Simulation summary

Compound	Space group	Functional	Remark	Result	observed
Mg6N2PSb	Fm-3m, cubic	HSE06	-	calculated energy band gap 1.99 eV	-
As3Ga2InTeZn	Pc, monoclinic	r2SCAN+rVV10	-	total magnetic moment per atom 0.00 Bohr magnetons per atom	-
La2Ti3O9	C2/m	r2SCAN+rVV10	-	calculated energy band gap 2.49 eV	-
ordered W0.5Mo0.5Te2(11-28)	P-6m2, hexagonal	r2SCAN+rVV10	perhaps lowered by a distortion	surface energy per unit area 0.79 J m⁻²	-
C40 Si2Ta	P6_422, hexagonal	r²SCAN	-	E_form -0.46 eV atom⁻¹	formation enthalpy -116 kJ/mol, or -0.402 eV/atom (298 K)
HfOsRe3Y	P6_3mc, hexagonal	r²SCAN	-	bulk modulus 246 GPa	-
PRe2	Pnma, orthorhombic	r²SCAN	-	ρ_calc 16.37 g/cc; energy above the convex hull of competing phases -54 meV atom⁻¹; E_coh per atom 6.46 eV atom⁻¹; electronic DOS g(E_F) 0.42 per eV per atom	density 16.4 g/cm³ (C23 type, X-ray density, X-ray powder diffraction)
ordered Hg0.375Zn0.625SnP2	C2, monoclinic	r2SCAN+rVV10	-	ρ_calc 5.28 g/cc; energy above the convex hull of competing phases 19 meV atom⁻¹; E_coh per atom 3.14 eV atom⁻¹	-
LaUS2	P4/nmm	r²SCAN	-	total magnetic moment per atom 0.71 Bohr magnetons per atom	-
Co5FeSc2Si2	P4/mbm, tetragonal	r²SCAN	-	shear modulus μ 93 GPa; elastic modulus (E) 234 GPa	-
Ge3Ni7(100)	C2/m, monoclinic	RPA, on RPBE's structures	-	RPA adsorption energy of CO -1.03 eV	-
LiCa3AlAs2S2	P2/m	r2SCAN+rVV10	-	E_form -1.68 eV atom⁻¹	-
GaO5SiV	Pnma, orthorhombic	r²SCAN	-	shear modulus μ 65 GPa; elastic modulus (E) 171 GPa	-
Cu4Se3(11-20)	P6_3/m, hexagonal	r²SCAN	-	work function Φ 5.60 eV	-
MgCd2O3	Cmc21	r²SCAN	-	ρ_calc 5.64 g/cc; energy above the convex hull of competing phases 85 meV atom⁻¹; E_coh per atom 3.81 eV atom⁻¹	-
Ta2CN2H2	R-3m, rhombohedral	r2SCAN+D4	-	total magnetic moment per atom 0.00 Bohr magnetons per atom	-